Q: What does PBEsol+D3 give for the (010) surface of CsNa2H2F (Immm) (11.5 Å film) (remark: doubtful: it includes the strain energy of another functional's geometry)?
A: The surface energy is 0.37 J/m².

Task: estimate the DFT-LDA result for the Ni_Cr defect in cubic WCrMn4 (F-43m, no. 216) (1 in 4).
Answer: density of states within about 0.4 eV of the Fermi level 1.282 states/eV per atom

Task: estimate the DFT (r2SCAN) result for the (010) surface plane of barytocalcite BaCaC2O6 (7.8 Å film).
Answer: ionization potential 5.78 eV

Q: What does hybrid DFT (HSE06) give for Sr2HfPbO6 (P21/c)?
A: The volume is 14.0 Å³ per atom.

Task: estimate the DFT (r2SCAN) result for the neutral V_Rh defect in tetragonal FeRh4CuGa2 (P4/mmm, no. 123) (32-atom cell).
Answer: density of states within about 0.4 eV of the Fermi level 0.445 states/eV per atom, spin polarisation near the Fermi level -24.26 %, net spin moment of the cell 18.64 μB and largest spin moment on one atom 3.459 μB

Q: What does AM05 give for the (10-10) surface plane of hexagonal La6GaSn2 (P-62m, no. 189) (14.1 Å film) (remark: doubtful: it includes the strain energy of another functional's geometry)?
A: The surface energy is 0.95 J/m².

Task: estimate the vdW-DF3-opt1 result for the Ge_Si defect (10-fold site) in tetragonal Ti5Si3 (I4/mcm, no. 140) (1 in 12).
Answer: density of states within about 0.4 eV of the Fermi level 1.069 states/eV per atom

Q: What does DFT (r2SCAN) give for the (101) surface plane of tetragonal Fe3B2 (P4/mbm, no. 127) (5.0 Å film)?
A: The density of states within about 0.2 eV of the Fermi level is 0.475 states/eV per atom, the spin polarisation near the Fermi level is -24.92 % and the largest spin moment on one atom is 2.898 μB.

Q: What does MS1 give for the neutral V_Pd defect (site 2 of 2) in tetragonal Pd3Au12In (P4/mmm, no. 123) (32-atom cell)?
A: The density of states within about 0.4 eV of the Fermi level is 0.329 states/eV per atom.

Q: What does hybrid DFT (HSE06) give for K substituting for Rb in RbH2SeI (Pmma) (1 in 8)?
A: The lattice constant a is 10.19 Å, the lattice constant b is 5.181 Å and the mean distance from the doped site to its 10 nearest neighbours is 3.811 Å.

Q: What does DFT (PBEsol) give for rhombohedral LaNiCuGa (R3m, no. 160)?
A: The computed band gap is 0.00 eV.

Q: What does hybrid DFT (HSE06) give for the Mg_Ag defect in monoclinic Ag2MnF5 (C2/c, no. 15) (1 in 8)?
A: The computed widest gap near the Fermi level is 2.765 eV, the computed gap between filled and empty levels is 2.765 eV, the net spin moment of the cell is 1 μB and the largest spin moment on one atom is 4.432 μB.

Task: estimate the hybrid DFT (HSE06) result for the (11-20) surface of EuPdP (P63/mmc) (6.2 Å film) (remark: doubtful: the cells may be in different spin or electronic states, so their differences needn't come from the stated change).
Answer: density of states within about 0.2 eV of the Fermi level 0.512 states/eV per atom and spin polarisation near the Fermi level 59.15 %

Q: What does DFT (r2SCAN) give for the Ti_Zr defect in tetragonal Zr4NbC4 (I4/m, no. 87) (1 in 16)?
A: The lattice constant a is 7.311 Å, the lattice constant c is 4.700 Å, the mean distance from the doped site to its 5 nearest neighbours is 2.256 Å and the change in volume per atom is -1.054 %.

Task: estimate the DFT (PBEsol) result for a neutral H interstitial in SrMg2Rh2 (I4/mmm) (25-atom cell).
Answer: density of states within about 0.4 eV of the Fermi level 0.423 states/eV per atom

Task: estimate the DFT (PBEsol) result for triclinic In5AlAs4P2 (P1, no. 1).
Answer: volume 26.1 Å³ per atom

Task: estimate the DFT (PBEsol) result for the (10-10) surface plane of hexagonal CeRhPb (P-62m, no. 189) (6.5 Å film).
Answer: work function 3.06 eV

Q: What does r2SCAN+rVV10 give for BaMnF4 (Cmc21) (remark: not the ground state)?
A: The computed widest gap near the Fermi level is 2.447 eV and the computed gap between filled and empty levels is 2.447 eV.

Task: estimate the DFT (PBEsol) result for tetragonal CdZnSn2As4 (I-4, no. 82).
Answer: formation energy -0.11 eV per atom

Q: What does vdW-DF-cx give for Y substituting for Zr (site 1 of 2) in ZrCo3B2 (R-3m) (1 in 6) (remark: doubtful: it includes the strain energy of another functional's geometry)?
A: The substitution energy is 0.68 eV.

Q: What does mTASK give for the (11-20) surface plane of rhombohedral Ba2NiGe (R3m, no. 160) (8.5 Å film)?
A: The density of states within about 0.2 eV of the Fermi level is 0.851 states/eV per atom.

Q: What does DFT (PBEsol) give for trigonal GaAl3N2P2 (P3m1, no. 156)?
A: The bulk modulus is 114 GPa.

Task: estimate the DFT (PBEsol) result for the neutral V_Y defect (next to 5 Au and 2 Pt) in orthorhombic Y4PtAu3 (Pmm2, no. 25) (32-atom cell, from the pure elements).
Answer: formation energy 3.27 eV

Q: What does r2SCAN+rVV10 give for monoclinic Ge2SbTe2Se (Pm, no. 6)?
A: The formation energy is -0.04 eV per atom.

Q: What does DFT (r2SCAN) give for the Sr_Zr defect in 1T-ZrTe2 (P-3m1, no. 164) (1 in 9) (remark: doubtful)?
A: The density of states within about 0.4 eV of the Fermi level is 0.273 states/eV per atom.

Task: estimate the DFT (r2SCAN) result for BaSrUNiO6 (F-43m).
Answer: transverse speed of sound in a polycrystal 2.790 km/s and elastic Debye temperature 384.9 K

Task: estimate the DFT (r2SCAN) result for hexagonal La2Pt3Sn (P6_3/mmc, no. 194).
Answer: lattice constant a 4.539 Å and lattice constant c 16.34 Å

Q: What does hybrid DFT (HSE06) give for tetragonal CaMg4Ag2 (P4_2/mnm, no. 136) (remark: doubtful: it includes the strain energy of another functional's geometry)?
A: The formation energy is -0.19 eV per atom.

Q: What does DFT (PBEsol) give for the (100) surface plane of orthorhombic Ti2Cu3Al (Cmmm, no. 65) (4.1 Å film)?
A: The mean distance to the nearest neighbour is 2.525 Å, the distance between the film's outermost nuclei is 2.566 Å and the shortest distance between two atoms is 2.500 Å.

Q: What does mTASK give for hexagonal Na3LiC2O6 (P-6m2, no. 187) (remark: doubtful)?
A: The hole mass (harmonic mean over directions) is 2.183 m_e.

Task: estimate the DFT (r2SCAN) result for the (100) surface plane of orthorhombic In4GaAs4Sb (Imm2, no. 44) (8.6 Å film).
Answer: mean distance to the nearest neighbour 2.599 Å, distance between the film's outermost nuclei 7.275 Å and shortest distance between two atoms 2.435 Å

Task: estimate the DFT (PBEsol) result for the (10-10) surface plane of rhombohedral IrCo2NiGa4 (R-3m, no. 166) (5.9 Å film).
Answer: surface energy 1.82 J/m²